DFT results

amorphous SiO2 with a methylated surface, used as a model of SiOCH, having 2.8 Si-CH3 and 1.4 OH per square nanometer, TiI4 adsorbed, 1.45 nm² surface unit cell, gas-phase pressure of 10 Pa; transition-state theory on rev-vdW-DF2//r²SCAN+rVV10 (remark: not checked against measurements; one patch of a glass that a learned potential made; the slab may have a lower form); log10 θeq of the intact molecule at 250 °C, neglecting reactions: -9.2